First-principles data

DFT-r2SCAN predicts that TaAl3 [I4/mmm] (D022 structure, in hydrostatic tension) has a stress under hydrostatic tension at 12% mean linear strain of 23.9 GPa, a stress under hydrostatic tension at 14% mean linear strain of 24.5 GPa, a stress under hydrostatic tension at 16% mean linear strain of 24.6 GPa, a stress under hydrostatic tension at 18% mean linear strain of 24.3 GPa and a stress under hydrostatic tension at 20% mean linear strain of 23.6 GPa.

DFT-r2SCAN predicts that Ni1 Si1 [Pnma] (MnP-type (b shortest, c longest axis), in volumetric tension) (remark: not well converged with the k-mesh, so an early peak may not be real) has a stress under hydrostatic tension at 0.8% mean linear strain of 3.98 GPa, a stress under hydrostatic tension at 2% mean linear strain of 9.28 GPa, a stress under hydrostatic tension at 4% mean linear strain of 16.1 GPa and a stress under hydrostatic tension at 6% mean linear strain of 20.7 GPa.